DFT results

* V₃TeBr₇ (space group No. 1): r²SCAN+U+rVV10 net magnetic moment μ 0.55 μ_B/atom